Calculated properties

C in an interstitial site at the commensurate B20 CoSi(001)/TiN(111) interface with N termination on the TiN side, one solute atom per 1.15 nm², matched at 6:15 surface cells, rotated by 0°, TiN strained by 1.5% and -2.4%
functional: DFT (r2SCAN)
remark: not checked against measurements; an idealized interface, with no sites tried inside the TiN; may not be fully relaxed; the host has moments that may be an artifact; the interface was relaxed in a higher electronic state
bulk-to-free-surface segregation energy of an interstitial solute, bulk CoSi to TiN fracture surface (negative ⇒ segregation favoured): -3.83 eV